Computed values

formula  system  method  remark  energy relative to the polar Pca21 phase [meV per formula unit]
(Ta, N)-codoped ZrO2 in the antipolar Pbca structure (6.25% cation and 3.12% anion substitution, respectively)  zero stress, one Zr30Ta2O62N2 special quasirandom structure (SQS)  r2SCAN  not checked against measurements  -7.3
tetragonal (P42/nmc) Hf0.25Zr0.75O2 with Ti on 6.25% of the cation sites  stress-free, one quasi-random Zr23Hf7Ti2O64 cell  r2SCAN  the same calculation in r2SCAN+rVV10 missed its lab check  30.0
antipolar orthorhombic (Pbca) Hf0.5Zr0.5O2 with Se on 6.25% of the anion sites  stress-free, one quasi-random Hf16Zr16O60Se4 cell  r2SCAN+rVV10  not checked against measurements; the antipolar phase is strongly distorted  -23.3
P42/nmc-phase Hf0.5Zr0.5O2 whose cation sites are 12.5% Cr and whose O sites are 3.12% vacant, the vacancies compensating the dopant  zero stress, one Hf14Zr14Cr4O62 special quasirandom structure (SQS)  r2SCAN+rVV10  this method missed its lab check; the tetragonal cell is distorted, and is tetragonal only on average  16.3
monoclinic (P21/c) ZrO2 with Mg on 3.12% of the cation sites and Mo on 3.12% of the cation sites  stress-free, one quasi-random Zr30MgMoO64 cell  PBEsol  not checked against measurements  -50.1
tetragonal (P42/nmc) HfO2 with K on 6.25% of the cation sites and compensating vacancies on 4.69% of the O sites  stress-free, one quasi-random Hf30K2O61 cell  LDA  the same calculation in r2SCAN+rVV10 missed its lab check; the polar phase is strongly distorted; the tetragonal cell is distorted, and is tetragonal only on average  -59.6
tetragonal (P42/nmc) HfO2 with Sr on 3.12% of the cation sites and Mo on 3.12% of the cation sites  stress-free, one quasi-random Hf30SrMoO64 cell  HSE06 on r2SCAN+rVV10 geometries  the same calculation in r2SCAN+rVV10 missed its lab check; the tetragonal cell is distorted, and is tetragonal only on average  30.1
tetragonal P42/nmc Hf0.5Zr0.5O2 co-doped with Sc on 3.12% of cation sites and H on 1.56% of anion sites  zero stress, one Zr16Hf15ScO63H special quasirandom structure (SQS)  r2SCAN+rVV10  this method missed its lab check  51.1
tetragonal (P42/nmc) ZrO2 with Ba on 6.25% of the cation sites and W on 6.25% of the cation sites  stress-free, one quasi-random Zr28Ba2W2O64 cell  r2SCAN  the same calculation in r2SCAN+rVV10 missed its lab check; the tetragonal cell is distorted, and is tetragonal only on average  -23.1
antipolar orthorhombic (Pbca) ZrO2 with N on 1.56% of the anion sites and Cl on 1.56% of the anion sites  relaxed lattice, Zr32O62NCl simulation cell  LDA  not checked against measurements  -13.8
P21/c monoclinic Hf0.5Zr0.5O2 with cation-site Ta (12.5%) and anion-site N (6.25%)  zero stress, one Hf14Zr14Ta4O60N4 special quasirandom structure (SQS)  r2SCAN+rVV10  not checked against measurements  -51.1
HfO2 in the orthorhombic Pbcn structure with 3.12% Sr and 3.12% W substitution on the cation sublattice  zero stress, one Hf30SrWO64 special quasirandom structure (SQS)  PBEsol  not checked against measurements  44.2
antipolar HfO2 (Pbca) with Y at 6.25% of cation sites and 1.56% of O sites left vacant for charge compensation, dopants filling neighbouring cation planes sequentially, planes normal to c of the polar phase  relaxed lattice, Hf30Y2O63 simulation cell  PBEsol  not checked against measurements  -15.6
tetragonal (P42/nmc) ZrO2 with Eu on 12.5% of the cation sites and compensating vacancies on 3.12% of the O sites  stress-free, one quasi-random Zr28Eu4O62 cell  r2SCAN+rVV10  this method missed its lab check; a more distorted form of the stress-free polar phase is lower  -55.4
tetragonal (P42/nmc) HfO2 with Ca on 3.12% of the cation sites, compensating vacancies on 1.56% of the O sites and uncompensated vacancies on 3.12% of the O sites  stress-free, one quasi-random Hf31CaO61 cell  r2SCAN+rVV10  this method missed its lab check; the tetragonal cell is distorted, and is tetragonal only on average  47.5
tetragonal P42/nmc HfO2 co-doped with Al on 6.25% of cation sites and H on 3.12% of anion sites  zero stress, one Hf30Al2O62H2 special quasirandom structure (SQS)  r2SCAN+rVV10  this method missed its lab check  45.5